Calculated properties

gas-phase protolysis Ni(CH2CHCH2)Cp + CH3CH(CH3)OH → Ni(CH3CH(CH3)O)Cp + CH3CHCH2
functional: ωB97X-D3(BJ)
ΔSr(T = 298 K, P = 1 bar): 19.6 J/(mol K)
ZPE correction to ΔH_rxn: -3.5 kJ/mol

homogeneous gas-phase protolytic reaction between Sn(CH3O)2Cl2 and CH3OH producing Sn(CH3O)3Cl and HCl
functional: ωB97X-D3(BJ)
ΔSr(T = 298 K, P = 1 bar): -15.7 J/(mol K)
ZPE correction to ΔH_rxn: -10.6 kJ/mol

the gas-phase protolysis Ru(CH2CHCH2)2(cod) + N2H4 → Ru(CH2CHCH2)(NH2NH)(cod) + CH3CHCH2, cod: 1,5-cyclooctadiene
functional: ωB97X-D3(BJ)
ΔSr(T = 298 K, P = 1 bar): 24.9 J/(mol K)
ZPE correction to ΔH_rxn: -4.8 kJ/mol

the gas-phase protolysis Ga(CH3)3 + HN(CH3)2 → Ga(N(CH3)2)(CH3)2 + CH4
functional: ωB97X-D3(BJ)
ΔSr(T = 298 K, P = 1 bar): -36.9 J/(mol K)
ZPE correction to ΔH_rxn: -1.7 kJ/mol

the gas-phase protolysis Ti(NH2)F3 + NH3 → Ti(NH2)2F2 + HF
functional: ωB97X-D3(BJ)
ΔSr(T = 298 K, P = 1 bar): -7.6 J/(mol K)
ZPE correction to ΔH_rxn: -6.0 kJ/mol

gas-phase reaction WCl5 + Si(OCH3)(OSiH3)3 → W(CH3O)Cl4 + SiCl(OSiH3)3, second reactant: a molecular model of a methoxy group; surface modeled: silica
functional: ωB97X-D3(BJ)
ΔSr(T = 298 K, P = 1 bar): 9.5 J/(mol K)

gas-phase oxidative addition NbCp(CO)3 + SiH2Cl2 → Nb(SiH2Cl)CpCl(CO)3
functional: ωB97X-D3(BJ)
ΔSr(T = 298 K, P = 1 bar): -182.0 J/(mol K)
ZPE correction to ΔH_rxn: 4.6 kJ/mol

gas-phase protolysis Ir(CH2CHCHCH2)Cp + HCl → Ir(CH2CHCHCH2)Cl + CpH
functional: ωB97X-D3(BJ)
ΔSr(T = 298 K, P = 1 bar): 49.9 J/(mol K)
ZPE correction to ΔH_rxn: 6.6 kJ/mol

gas-phase ligand exchange Ru(Me-amd)2(CO)2 + SiH(CH3)3 → RuH(Me-amd)(CO)2 + Si(CH3)3(N(C(CH3)(NCH3))(CH3)), Me-amd: N,N'-dimethylacetamidinate
functional: ωB97X-D3(BJ) (ωB97X-V for some structures)
ΔSr(T = 298 K, P = 1 bar): 19.1 J/(mol K)
ZPE correction to ΔH_rxn: 1.2 kJ/mol

gas-phase protolysis TaH2Cp2I + HI → TaHCp2I2 + H2
functional: ωB97X-D3(BJ)
ΔSr(T = 298 K, P = 1 bar): -18.1 J/(mol K)
ZPE correction to ΔH_rxn: -5.2 kJ/mol

gas-phase addition reaction of MoO2Br2 with HCOOH giving MoO(HCOO)(OH)Br2
functional: ωB97X-D3(BJ)
ΔSr(T = 298 K, P = 1 bar): -175.0 J/(mol K)
ZPE correction to ΔH_rxn: 2.3 kJ/mol

the gas-phase oxidative addition Cu(acac) + SiH4 → CuH(SiH3)(acac), acac: acetylacetonate
functional: ωB97X-D3(BJ)
remark: a species has a lower, rearranged form; a species is a high-lying triplet, not what would really form
ΔSr(T = 298 K, P = 1 bar): -99.5 J/(mol K)
ZPE correction to ΔH_rxn: -4.0 kJ/mol

the gas-phase protolysis RuOF4 + HCOOH → RuO(HCOO)F3 + HF
functional: ωB97X-D3(BJ)
ΔSr(T = 298 K, P = 1 bar): -30.4 J/(mol K)
ZPE correction to ΔH_rxn: -5.6 kJ/mol

the gas-phase ligand exchange PtH(MeCp)(CH3)2 + BH3 → PtH2(MeCp)(CH3) + BH2CH3
functional: ωB97X-D3(BJ)
ΔSr(T = 298 K, P = 1 bar): 17.4 J/(mol K)
ZPE correction to ΔH_rxn: 2.3 kJ/mol

gas-phase abstraction Pt(CH3)2(cod) + Br → Pt(CH2)(CH3)(cod) + HBr, cod: 1,5-cyclooctadiene
functional: ωB97X-D3(BJ)
ΔSr(T = 298 K, P = 1 bar): 31.1 J/(mol K)
ZPE correction to ΔH_rxn: -18.3 kJ/mol

gas-phase reaction NiCl2(NCMe) → NiCl2 + MeCN, NCMe: acetonitrile
functional: PBE0-D3(BJ)
remark: this method missed its lab check
reaction entropy change at 298 K, 1 bar: 111 J/(mol K)

the gas-phase protolysis MoOF4 + (CH3)2NNH2 → MoO(CH3N(CH3)NH)F3 + HF
functional: ωB97X-D3(BJ)
ΔSr(T = 298 K, P = 1 bar): -36.7 J/(mol K)
ZPE correction to ΔH_rxn: -4.6 kJ/mol

gas-phase reaction Si(CH3)2(N(CH3)2)2 + SiCl(OSiH3)3 → SiCl(CH3)2(N(CH3)2) + Si(OSiH3)3(N(CH3)2), second reactant: a molecular model of a chloride; surface modeled: silica
functional: ωB97X-D3(BJ)
ΔSr(T = 298 K, P = 1 bar): 2.7 J/(mol K)

gas-phase silylation Ni(tmeda)Cl2 + SiH2Cl2 → Ni(SiHCl2)(tmeda)Cl + HCl, tmeda: tetramethylethylenediamine
functional: ωB97X-D3(BJ)
ΔSr(T = 298 K, P = 1 bar): -49.4 J/(mol K)
ZPE correction to ΔH_rxn: -1.7 kJ/mol

RhCl3 + CH3CH(CH3)OH → Rh(CH3CH(CH3)O)Cl2 + HCl (protonolysis, gas phase)
functional: ωB97X-D3(BJ)
remark: a ground state's spin is unsure
ΔSr(T = 298 K, P = 1 bar): -35.2 J/(mol K)
ZPE correction to ΔH_rxn: -9.7 kJ/mol

homogeneous gas-phase silylation step YCl3 + SiH2Cl2 → Y(SiHCl2)Cl2 + HCl
functional: ωB97X-D3(BJ)
remark: a species has a lower isomer; an atom bridges the metal and another atom in the product
ΔSr(T = 298 K, P = 1 bar): -3.5 J/(mol K)
ZPE correction to ΔH_rxn: -7.1 kJ/mol

the gas-phase protolysis Mo(NH2)3Cl + NH3 → Mo(NH2)4 + HCl
functional: ωB97X-D3(BJ)
ΔSr(T = 298 K, P = 1 bar): -33.7 J/(mol K)
ZPE correction to ΔH_rxn: -4.9 kJ/mol

vapor-phase conversion of SiH2F2 and BH3 into SiH3F and BH2F by exchange of ligands
functional: ωB97X-D3(BJ)
ΔSr(T = 298 K, P = 1 bar): 10.2 J/(mol K)
ZPE correction to ΔH_rxn: 2.2 kJ/mol

gas-phase addition MoO2(acac)2 + BH3 → MoH(O)(BH2O)(acac)2, acac: acetylacetonate
functional: ωB97X-D3(BJ)
ΔSr(T = 298 K, P = 1 bar): -145.7 J/(mol K)
ZPE correction to ΔH_rxn: 13.7 kJ/mol

the gas-phase silylation Sc(Me-amd)Cp2 + SiH4 → Sc(Me-amd)(SiH3)Cp + CpH, Me-amd: N,N'-dimethylacetamidinate
functional: ωB97X-D3(BJ)
ΔSr(T = 298 K, P = 1 bar): 47.4 J/(mol K)
ZPE correction to ΔH_rxn: 2.5 kJ/mol

oxidative addition reaction RhH(CO)3 + CH3CH2I → RhH(C2H5)I(CO)3 in the gas phase
functional: ωB97X-D3(BJ)
ΔSr(T = 298 K, P = 1 bar): -182.1 J/(mol K)
ZPE correction to ΔH_rxn: 8.4 kJ/mol

vapor-phase exchange reaction [Ti(N(CH3)2)4] + SiH(CH3)3 → [TiH(N(CH3)2)3] + Si(CH3)3(N(CH3)2)
functional: ωB97X-D3(BJ)
ΔSr(T = 298 K, P = 1 bar): 6.5 J/(mol K)
ZPE correction to ΔH_rxn: -0.4 kJ/mol

gas-phase ligand exchange Ru(CH2CHCH2)2(cod) + SiH3N(CH3)2 → Ru(CH2CHCH2)(N(CH3)2)(cod) + SiH3CH2CHCH2, cod: 1,5-cyclooctadiene
functional: ωB97X-D3(BJ)
ΔSr(T = 298 K, P = 1 bar): 23.9 J/(mol K)
ZPE correction to ΔH_rxn: -10.0 kJ/mol